Calculated properties

HSE06 gives Te on Sb's site next to a vacancy of Sb in zinc-blende GaSb (F-43m) (remark: the host may rearrange around Te_Sb–v_Sb(+2); Te_Sb–v_Sb(0) can rearrange into a lower defect; the host may rearrange around Te_Sb–v_Sb(0); Te_Sb–v_Sb can rearrange into a lower defect) a transition level above valence band (+2/0) of 0.07 eV and a transition level below conduction band (+2/0) of 0.68 eV.
DD-RSH-CAM gives a native vanadium interstitial in zircon-type ScVO₄ (remark: further charges may be stable) a transition level above valence band (+5/+3) of 1.20 eV, a transition level below conduction band (+5/+3) of 4.44 eV, a transition level above valence band (+3/+2) of 2.49 eV, a transition level below conduction band (+3/+2) of 3.15 eV, a transition level above valence band (+2/+1) of 2.85 eV and a transition level below conduction band (+2/+1) of 2.78 eV.
r2SCAN gives the (01-12) surface of Y2Mg17 (R-3m) (ending in 2 Mg (out of 3 Mg) over 3 Mg and 3 Mg) a work function of 3.50 eV.
r2SCAN predicts that O_F–v_F in CaF₂ (Fm-3m) has a transition level above valence band (+1/0) of 2.56 eV, a transition level above valence band (0/-1) of 7.09 eV and a transition level above valence band (-1/-2) of 8.14 eV.
r2SCAN gives the neutral v_W defect in β-W (Wyckoff 6c, x = 0.25, y = 0, z = 0.5, tungsten-rich) a defect formation energy of 3.76 eV. Measurements on W (Im-3m) find a vacancy formation energy of 3.5 eV.
HSE06 gives the v_O defect in orthorhombic perovskite SrHfO₃ (Pnma) (4c (0.48, 0.25, 0.57)) (remark: further charges may be stable) an emission width at 300 K (hole capture at charge +1) of 0.63 eV.
r2SCAN predicts that the (001) surface of La3ONSe2 (C2/m) (ending in Se over La) has a surface energy of 0.52 J/m2.
r2SCAN+rVV10 gives TaS3 (P21/m) a nearest neighbours (S–S) of 2.42 Å and a nearest neighbours (Ta–S) of 2.49 Å.
r2SCAN gives CuMgVO4 (Cmcm) a volume of 11.0 Å³/atom.
r2SCAN+rVV10 gives Li2PoBr6 (P-31m) an exfoliation energy of 11.4 meV/Å², an exfoliation energy of 51 meV/atom and an exfoliation energy from a better stacking of 11.6 meV/Å².
HSE06 gives the (100) surface of C12H10Dy2O16 (P-1) (ending in H over H, HO (out of DyCHO3), O (out of HO), H (out of HO), O, DyCO2 (out of DyCHO3), H and 2 C, from the bulk band edges) (remark: 4f levels left out) an electron affinity of 1.82 eV.
r2SCAN gives Al on Ga's site next to N on O's site in beta-Ga2O3 (C2/m) (remark: Al_Ga–N_O(+4) has rearranged away from the named sites; Al_Ga–N_O(+3) has rearranged away from the named sites; the host may rearrange around Al_Ga–N_O(+4)) a transition level above valence band (+4/+3) of 0.18 eV.